## O vacancy in the near-interface region of crystalline monoclinic ZrO2(001) on amorphous SiO2, a-SiO2 side, 4.6 Å from interface 2, site with 2 Si nearest neighbors
hybrid DFT (HSE06) results
remark: one site in one model; not converged with the cell's size; this method missed its lab check
ε(+2/0) − E_VBM (monoclinic ZrO2): 2.22 eV
(+2/0) trap depth below the conduction band of monoclinic ZrO2 (E_C − E_T): 2.99 eV
+2/0 CTL referenced to the VBM of amorphous SiO2: 2.83 eV
(+2/0) charge transition level below the CBM of amorphous SiO2: 4.64 eV